Computed values

Sn2SiPTe2 [P-4m2] by HSE06 → calculated band gap 0.00 eV
HfCu4Cd [F-43m] by LDA → calculated band gap 0.00 eV
LaBiIn2O6 [Pmn21] by LDA → calculated band gap 2.72 eV
Ba2AsTaO6 [Fm-3m] by revM11 → calculated band gap 8.57 eV